Calculated properties

formula, space group, system, functional, remark, result
Pb, -, "slab model of the (0001) surface, ≈12 Å thick, Pb → Cd substitution at the outermost Pb sites", MS2, -, work function φ 3.87 eV
KCuF3, #221, "substitutional gold impurity at the copper site (Au_Cu), 14.3% Au doping", PBEsol, -, cell length a 4.052 Å; average bond length at the dopant site (6 nearest neighbors) 2.185 Å; volumetric strain based on volume per atom 4.374 %
niningerite (MgS), -, "neutral magnesium self-interstitial (Mg_i), 54-atom simulation cell, Mg-rich chemical potentials", PBE+D3, doubtful: it includes the strain energy of another functional's geometry, formation enthalpy 5.62 eV
In2GaAl2As5, #8, -, MACE-MPA-0+D3(BJ) (machine-learned potential), -, frequency of the lowest Γ-point optical mode (negative values denote imaginary frequencies) 51.53 cm⁻¹
Ba2F2BrCl, P4mm, "neutral H interstitial, 24-atom cell", r²SCAN, -, cell spin magnetic moment 1 μB; maximum spin magnetic moment on a single atom 0.341 μB
NbWMo2Se8, #187, "neutral missing selenium atom (v_Se) (site 3 of 4), 36 atoms per supercell", optB88-vdW, -, density of states within about 0.4 eV of the Fermi energy 0.297 states/eV per atom
MnFeNi, #156, "(11-20) facet, slab thickness = 6.1 Å", PBEsol, "doubtful: a missing or small moment may come from starting with too little spin, or none", surface energy 3.30 J m-2
thortveitite-type In2Si2O7, -, -, MACE-MPA-0 (machine-learned potential), -, ΔEf -2.41 eV per atom
AgAlTe2, Pm, "Cd substituting for Ag (site 2 of 4), 1 in 8", r²SCAN, -, density of states within about 0.4 eV of the Fermi energy 0.404 states/eV per atom
Sr4MoWCr2O12, #139, -, LDA, not the ground state, magnetization M 0.20 μB per atom
MgCd2Te3, #156, "(11-20) facet, slab thickness = 9.3 Å", SevenNet-0 (machine-learned potential), -, surface energy 0.21 J m-2
In2PN, #115, "neutral missing phosphorus atom (v_P), 32 atoms per supercell", PBE, -, mean outward NN displacement Δr around the defect -0.225 Å; maximum host-atom displacement 0.373 Å